Calculated properties

[a mean-field microkinetic model on optB88-vdW//rev-vdW-DF2 (worse than guessing on published processes)] thermal ALD of NbSi2 on Si-terminated NbSi2(10-12) from Nb(CH3)3Cl2, then SiCl4, then H2, doses: 10 Pa for 2 s then 100 Pa for 10 s then 100 Pa for 10 s, with 5 s purges (remark: this model missed its lab check; the model has no sink for the precursor's carbon, so any that stays limits growth; some by-products' volatility is assumed; saturation is unsure, as dense layers rebuild the surface; etching, with solid C favoured; that may be false, as this functional puts deposition too far uphill; etching may be this functional's error): net growth per cycle (GPC) of Nb at 400 °C = -0.78 atoms/nm², net growth per cycle (GPC) of Si at 400 °C = -1.6 atoms/nm²